According to r²SCAN on HSE06 geometries, a nearest-neighbor N_{O}–N_{O} pair in corundum (alumina) (charge +1, spin 1/2, about C1 symmetry, nucleus: Al with 5 O at 1.84 to 1.99 Å and 1 N at 1.93 Å, 1.93 Å from the atom with the most spin) (remark: the sign means little, as η is near 1) has a quadrupole coupling eQVzz/h of ²⁷Al of -4.72 MHz.
According to r²SCAN on HSE06 geometries, Ge on N's site in wurtzite AlN [P63mc] (charge +1, spin 1, about Cs symmetry, nucleus: Al with 3 N at 1.84 to 1.87 Å and 1 Ge at 2.32 Å, 2.32 Å from the atom with the most spin, mean of 2 alike) has a quadrupole coupling eQVzz/h of ²⁷Al of 9.46 MHz and a net spin on the atom (in its Voronoi cell) of 0.118 electrons.